DFT results

We ran revPBE on monoclinic Cr2HfTiN4 in P2/m (remark: doubtful) and found that its average DOS within approximately ±0.2 eV of the Fermi level is 0.257 states/eV per atom, its spin polarisation in the vicinity of the Fermi level is -65.23 % and its largest local spin magnetic moment μ_spin is 2.416 Bohr magnetons.
When monoclinic HfMoSe2Te2 in P2/m is calculated with PBEsol (remark: doubtful: it relaxed to a cell whose proportions differ from the given one's by over 8%), the average DOS within approximately ±0.2 eV of the Fermi level is 0.638 states/eV per atom.